Calculated properties

Task: estimate the PBEsol ΔSCF on r2SCAN+rVV10 geometries result for a surface Pt atom (bonded to 9 Pt, and to In of the adsorbate; level with the adsorbate-free surface's top heavy atom; one of 3 alike) beside the adsorbed product of the step InMe3 → InMe2* + Me* on adsorbate-free Pt(111) (adsorbed at a surface density of 0.94 × 10¹⁴ per cm²) (remark: its lab check passed, but had no case like this; the program warned about the relaxation's electronic state; the product may have lower forms).
Answer: Pt 4f7/2 binding energy (referenced to the Fermi level, calibrated to one measured line) 70.85 eV and Pt 4f7/2 chemical shift referenced to the substrate's own Pt 4f7/2 line -0.22 eV